Calculated properties

Crystal	Case	Method	Remark	Result
subsurface interstitial O under the Si-terminated hexagonal MoSi2(10-11) surface	the most weakly bound atom of an adsorbed layer of 9.8 O atoms/nm² (7 per cell), with the others left on the surface, most stable site up to 2.15 Å deep	rev-vdW-DF2	the layer reconstructs the surface, and other reconstructions may be lower; a whole plane shifted sideways, so it may depend on the slab's size; metastable, as a structure with a displaced host atom lies lower	magnitude of the largest host-atom displacement from all O in the simulation cell 2.09 Å; substrate distortion energy E_dist per cell from all oxygen atoms combined 6.10 eV
transition state for diffusion of O into the N-terminated ε-TaN(10-11) surface	the weakest-bound atom of a 4.8 O atoms/nm² adlayer (4 per cell), others kept on the surface, between its most stable site within 2.15 Å below the surface and that 2.15–4.3 Å deep	rev-vdW-DF2	the saddle leads to a state with a displaced host atom	magnitude of the largest host-atom displacement from all O in the simulation cell 1.93 Å; substrate distortion energy E_dist per cell from all oxygen atoms combined 4.66 eV
transition state for diffusion of O into the stepped Ir(211) surface	15.1 O/nm² (11/cell), weakest-bound adatom, surface ↔ subsurface (≤ 2.15 Å deep), most stable site of each, rest on the surface	rev-vdW-DF2	-	magnitude of the largest host-atom displacement from all O in the simulation cell 1.42 Å; substrate distortion energy E_dist per cell from all oxygen atoms combined 6.16 eV
subsurface N_i in Mo(100)	1.3 N atoms/nm², lowest-energy site within 2.15 Å below the surface	rev-vdW-DF2	run without spin, though it may be magnetic	maximum atomic displacement d_max in the host 0.64 Å; elastic strain energy stored in the host lattice 1.36 eV
N adsorbed on Rh(100)	adsorbate density 10.4 N nm⁻² (6/cell), lowest-energy position of the weakest-bound atom, remaining adsorbates on the surface	rev-vdW-DF2	metastable, as a structure with two adatoms bonded lies lower	magnitude of the largest host-atom displacement from all N in the simulation cell 0.88 Å; substrate distortion energy E_dist per cell from all nitrogen atoms combined 3.96 eV
subsurface H interstitial in TiSi(210) (Si/Ti termination)	axes b < c < a, 1.0 H atoms/nm², most stable site 2.15 to 4.3 Å deep	rev-vdW-DF2	-	maximum atomic displacement d_max in the host 0.08 Å; elastic strain energy stored in the host lattice 0.08 eV
subsurface O interstitial in CoSi2(110) (Co/Si termination)	most favorable subsurface site in the 2.15–4.3 Å depth range for the most weakly adsorbed atom at a coverage of 9.9 O atoms per nm² (8 per supercell), the rest left on the surface	rev-vdW-DF2	-	magnitude of the largest host-atom displacement from all O in the simulation cell 0.95 Å; substrate distortion energy E_dist per cell from all oxygen atoms combined 6.41 eV
interstitial N in the subsurface region of the Si-terminated MnP-type RhSi(011) surface	axis convention b < a < c, 10.1 N atoms per nm² (8 per cell), most weakly bound atom in the most stable site within the top 2.15 Å below the surface, other atoms of the layer left on the surface	rev-vdW-DF2	a whole plane shifted sideways, so it may depend on the slab's size; in this small cell a structure with slid planes lies lower	magnitude of the largest host-atom displacement from all N in the simulation cell 1.25 Å; substrate distortion energy E_dist per cell from all nitrogen atoms combined 6.79 eV
saddle-point configuration for an inward O hop at the Si-terminated ZrSi2(021) surface	axes c < a < b, the most weakly bound atom of an adsorbed layer of 4.9 O atoms/nm² (3 per cell), with the others left on the surface, between its most stable site on the surface and that up to 2.58 Å deep	rev-vdW-DF2	-	magnitude of the largest host-atom displacement from all O in the simulation cell 0.80 Å; substrate distortion energy E_dist per cell from all oxygen atoms combined 2.23 eV
B/Ru(10-10) penetration TS	1.4 B atoms per nm², between the lowest-energy site up to 2.15 Å below the surface and the lowest-energy site 2.15–4.3 Å below it	rev-vdW-DF2	-	maximum atomic displacement d_max in the host 0.49 Å; elastic strain energy stored in the host lattice 2.76 eV
transition state for N diffusion into the Si-terminated tetragonal WSi2(112) surface	4.8 N/nm² (4/cell), weakest-bound adatom, surface ↔ subsurface (≤ 2.15 Å deep), most stable site of each, rest on the surface	rev-vdW-DF2	the saddle leads to a state with a displaced host atom	magnitude of the largest host-atom displacement from all N in the simulation cell 0.61 Å; substrate distortion energy E_dist per cell from all nitrogen atoms combined 2.44 eV
atomic O on the Si/Ti-terminated C54-TiSi2(131) surface	axes a < b < c, 1.4 O atoms/nm², most stable site	rev-vdW-DF2	-	maximum atomic displacement d_max in the host 0.20 Å; elastic strain energy stored in the host lattice 0.24 eV